{"formula": "Au2MgCa", "sg": "R-3m, rhombohedral", "xc": "PBEsol", "cell volume per atom [Å^3/atom]": 21.2}